With PBEsol, we obtain for NaAlSe2 in I-42d, no. 122 a θD^el of 163.3 K. With PBEsol, we obtain for MgZr3Ir2NiIn2 in Amm2, no. 38 a θD^el of 293.9 K. Calculations on ordered In0.5Al0.5P0.5As0.5 in P3m1, no. 156 with PBEsol yield a θD^el of 322.6 K. Calculations on KAgGe2H6 in Pm, no. 6 with HSE06 yield a θD^el of 144.0 K.